Q: What does MACE-MPA-0 (machine-learned potential) give for Ag2AuMnS4 in #121 (ε_biax = -0.5% in the (001) plane)?
A: The elastic strain energy is 0.141 meV atom⁻¹ and the mean in-plane stress σ_∥ (positive = tensile) is -0.193 GPa.

Q: What does r²SCAN give for CdSeTe4Zn4 in #160 (ε_biax = +1.2% in the (10-10) plane)?
A: The elastic strain energy is 2.277 meV atom⁻¹ and the mean in-plane stress σ_∥ (positive = tensile) is 1.050 GPa.

Task: estimate the r2SCAN+D3(BJ) result for HfS3 in #11 (+3% axial strain in the [100] direction).
Answer: elastic strain energy 5.748 meV atom⁻¹ and stress along the uniaxial loading direction (positive for tension) 2.857 GPa

Q: What does TM give for AlGaNP in #160 (ε_biax = +0.5% in the (0001) plane)?
A: The elastic strain energy is 0.416 meV atom⁻¹ and the mean in-plane stress σ_∥ (positive = tensile) is 1.090 GPa.

Task: estimate the SCAN+rVV10 result for CaS2Sr in #166 (+3% equibiaxial strain in (10-10), other strain components zero).
Answer: elastic strain energy 19.23 meV atom⁻¹ and mean in-plane stress σ_∥ (positive = tensile) 3.798 GPa

Q: What does r2SCAN+D3(BJ) give for AuLa2LiO2Te2 in #115 (ε_biax = +0.75% in the (001) plane)?
A: The elastic strain energy is 0.916 meV atom⁻¹ and the mean in-plane stress σ_∥ (positive = tensile) is 0.909 GPa.

Q: What does HISS give for CSi2Sn in #42 (ε_biax = -1.5% in the (010) plane)?
A: The elastic strain energy is 7.660 meV atom⁻¹ and the mean in-plane stress σ_∥ (positive = tensile) is -4.317 GPa.

Task: estimate the r²SCAN result for hcp Mg (under uniaxial strain of -3.6% in the [11-20] direction, other dimensions fixed) (remark: doubtful).
Answer: elastic strain energy 7.203 meV atom⁻¹

Q: What does r2SCAN+SOC give for Al3RhS6 in #148 (-0.8% axial strain in the [0001] direction)?
A: The elastic strain energy is 0.386 meV atom⁻¹ and the stress along the uniaxial loading direction (positive for tension) is -0.878 GPa.

Task: estimate the HSE06 result for orthorhombic O4SnW (ε_biax = +2.25% in the (100) plane).
Answer: elastic strain energy 7.548 meV atom⁻¹ and mean in-plane stress σ_∥ (positive = tensile) 3.781 GPa

Q: What does r²SCAN give for hexagonal TeZn in #186 (ε_biax = -1.2% in the (0001) plane)?
A: The elastic strain energy is 2.905 meV atom⁻¹ and the mean in-plane stress σ_∥ (positive = tensile) is -1.323 GPa.

Q: What does PBEsol give for tetragonal GeO2 (-1% axial strain in the [001] direction)?
A: The elastic strain energy is 1.256 meV atom⁻¹ and the stress along the uniaxial loading direction (positive for tension) is -4.274 GPa.

Q: What does PET-OMAD-S+D3(BJ) (machine-learned potential) give for cubic AsB in #216 (+2% axial strain in the [001] direction)?
A: The elastic strain energy is 3.609 meV atom⁻¹ and the stress along the uniaxial loading direction (positive for tension) is 4.349 GPa.

Q: What does PET-OMat-S (machine-learned potential) give for antiperovskite InNSc3 in #221 (-3.6% axial strain in the [110] direction)?
A: The elastic strain energy is 15.73 meV atom⁻¹ and the stress along the uniaxial loading direction (positive for tension) is -8.052 GPa.

Q: What does r²SCAN give for CdCs2S2 in #72 (+1.6% equibiaxial strain in (010), other strain components zero)?
A: The elastic strain energy is 2.767 meV atom⁻¹ and the mean in-plane stress σ_∥ (positive = tensile) is 0.751 GPa.

Q: What does SCAN+rVV10 give for open-framework Si (Si24) (ε_biax = +1% in the (010) plane)?
A: The elastic strain energy is 2.413 meV atom⁻¹ and the mean in-plane stress σ_∥ (positive = tensile) is 1.837 GPa.

Q: What does PET-MAD-S 1.6 (machine-learned potential) give for BrH2I3Tl2 in #42 (+1% equibiaxial strain in (001), other strain components zero)?
A: The elastic strain energy is 0.622 meV atom⁻¹ and the mean in-plane stress σ_∥ (positive = tensile) is 0.300 GPa.

Q: What does vdW-DF-cx give for Hf2S4Se2Sn in #164 (+5.4% shear, axes [0001] and [1-100])?
A: The elastic strain energy is 1.602 meV atom⁻¹ and the τ is 0.375 GPa.

Q: What does PBEsol give for Sc2AlN3 in I4/mmm (+2.25% uniaxial strain along [001], other dimensions held)?
A: The elastic strain energy is 5.873 meV atom⁻¹ and the stress along the uniaxial loading direction (positive for tension) is 7.978 GPa.

Task: estimate the rigid-ion Morse (force field) result for MgZnO2 in R3m (-4.5% uniaxial strain along [11-20]).
Answer: elastic strain energy 8.095 meV atom⁻¹ and stress along the uniaxial loading direction (positive for tension) -5.125 GPa

Q: What does r2SCAN+D3(BJ) give for Mg3O5Zn2 in #12 (+1.5% equibiaxial strain in (010), other strain components zero)?
A: The elastic strain energy is 5.622 meV atom⁻¹ and the mean in-plane stress σ_∥ (positive = tensile) is 6.223 GPa.

Q: What does CHGNet 0.3.0 (machine-learned potential) give for CdLiNaO4Ti in #82 (ε_biax = -1.5% in the (001) plane)?
A: The elastic strain energy is 0.788 meV atom⁻¹ and the mean in-plane stress σ_∥ (positive = tensile) is -0.628 GPa.

Q: What does r²SCAN give for CsK2ScP2O8 in P-3m1 (-1.2% uniaxial strain along [11-20])?
A: The elastic strain energy is 0.894 meV atom⁻¹ and the stress along the uniaxial loading direction (positive for tension) is -1.607 GPa.

Task: estimate the PBEsol result for InN6ScW2 in #6 (ε_biax = -1% in the (100) plane).
Answer: elastic strain energy 1.838 meV atom⁻¹ and mean in-plane stress σ_∥ (positive = tensile) -2.074 GPa

Task: estimate the HSE06 result for Ga3AlP2Sb2 in P3m1 (-2% uniaxial strain along [11-20]).
Answer: elastic strain energy 3.322 meV atom⁻¹ and stress along the uniaxial loading direction (positive for tension) -2.216 GPa

Q: What does r²SCAN give for SrPbTeO6 in P312 (+3% shear strain between [0001] and [11-20])?
A: The elastic strain energy is 1.576 meV atom⁻¹ and the τ is 1.084 GPa.

Q: What does PBEsol give for Hf2NbV5S12 in P1 (+1.2% biaxial strain in the (001) plane)?
A: The elastic strain energy is 2.460 meV atom⁻¹ and the mean in-plane stress σ_∥ (positive = tensile) is 1.720 GPa.

Task: estimate the EAM (force field) result for CuAl in Pm-3m (+0.8% biaxial strain in the (001) plane).
Answer: elastic strain energy 2.421 meV atom⁻¹ and mean in-plane stress σ_∥ (positive = tensile) 4.269 GPa

Task: estimate the r2SCAN+rVV10 result for AlSiTe in R-3m (+3% shear strain between [1-100] and [0001]).
Answer: elastic strain energy 0.995 meV atom⁻¹ and τ 0.417 GPa

Task: estimate the PBEsol result for F2Sr2Te2Zn in #115 (ε_biax = +1.2% in the (100) plane).
Answer: elastic strain energy 2.064 meV atom⁻¹ and mean in-plane stress σ_∥ (positive = tensile) 1.166 GPa

Task: estimate the PET-MAD-S 1.6 (machine-learned potential) result for Al3As4In in #215 (-0.8% axial strain in the [001] direction).
Answer: elastic strain energy 0.234 meV atom⁻¹ and stress along the uniaxial loading direction (positive for tension) -0.442 GPa

Q: What does PET-OMAD-S (machine-learned potential) give for Al7As2Sb5 in #160 (-1% axial strain in the [11-20] direction)?
A: The elastic strain energy is 0.656 meV atom⁻¹ and the stress along the uniaxial loading direction (positive for tension) is -0.775 GPa.